[DFT-PBEsol] Ag₂Hf (space group #191), in the HfCu₂ lattice: electronic DOS in a window of about ±0.2 eV centered on the Fermi energy = 0.481 states/eV per atom, average Fermi velocity = 5.568 10⁵ m/s, intraband plasma frequency ω_p (isotropic average) = 5.615 eV, Drude ħω_p (ab-plane component) = 5.171 eV, c-axis unscreened plasma energy = 6.412 eV, bulk resistivity × MFP, directional mean = 10.17 10⁻¹⁶ Ω m²